BiGaBa (space group P63mc, No. 186) / r2SCAN+rVV10 / field gradient Vzz (Ba) 0.33 ×10²¹ V/m² / field gradient's asymmetry (Ba) 0.00 / quadrupole coupling size (Ba) 1.89 MHz / highest NQR line (Ba) 0.943 MHz / field gradient Vzz (Ga) -2.32 ×10²¹ V/m² / field gradient's asymmetry (Ga) 0.00
TcVSe4 (space group Cm, No. 8) / r2SCAN+rVV10 / interband ε2 (3 eV) 14 / interband ε2 (5 eV) 9.8
TiVW2 (space group F-43m) / r2SCAN / sizes of spin moments (with spin-orbit coupling, V) 1.30 μB
Sr3Ba2Sb3 (space group P63/mcm, No. 193) / r2SCAN+rVV10 / mean Bader basin volume (Ba) 29.0 Å³ / mean Bader basin volume (Sr) 26.0 Å³ / mean Bader basin volume (Sb) 56.5 Å³
In4RhNiSr2 (space group Amm2, No. 38) / r2SCAN / colour CIELAB (L*) 74 / colour CIELAB (a*) 6 / colour CIELAB (b*) 1 / colour CIELAB (C*) 6
In4Pd2Y3 (space group P-6, No. 174) / r2SCAN / volume 22.9 Å³/atom
CoMnB3 (space group Cmcm, No. 63) / r2SCAN / energy of formation -0.29 eV/atom
Al3CrLa3Ge2 (space group P-62m, No. 189) / r2SCAN / field gradient Vzz (La) 7.46 ×10²¹ V/m² / field gradient's asymmetry (La) 0.20 / quadrupole coupling size (La) 37.1 MHz / highest NQR line (La) 7.93 MHz / field gradient Vzz (Cr) -2.13 ×10²¹ V/m² / field gradient's asymmetry (Cr) 0.00